DFT results

Q: What does r²SCAN give for InPd2Mg [#225]?
A: The interband ε_2 at 3 eV is 5.2 and the interband ε_2 at 5 eV is 5.5.

Task: estimate the r²SCAN result for Ga4Ir4Mg3 [#71].
Answer: interband ε_2 at 3 eV 13 and interband ε_2 at 5 eV 7.5

Q: What does r²SCAN give for Ga2RuHf [#11]?
A: The interband ε_2 at 0.5 eV is 35, the interband ε_2 at 0.75 eV is 32, the interband ε_2 at 1 eV is 35, the interband ε_2 at 1.25 eV is 26, the interband ε_2 at 1.5 eV is 25 and the interband ε_2 at 2 eV is 19.

Q: What does r²SCAN give for AlInAuCa [#12]?
A: The interband ε_2 at 0.5 eV is 37, the interband ε_2 at 0.75 eV is 31, the interband ε_2 at 1 eV is 25, the interband ε_2 at 1.25 eV is 24, the interband ε_2 at 1.5 eV is 23 and the interband ε_2 at 2 eV is 22.